Simulation summary

When CuGaZr<sub>4</sub> in I422 is calculated with LDA, the density of states within about 0.4 eV of the Fermi level is 1.082 states/eV per atom.
When CGe<sub>5</sub> in P2<sub>1</sub> (+1.5% strain applied along the [010] axis) is calculated with MS2, the density of states within about 0.4 eV of the Fermi level is 0.251 states/eV per atom.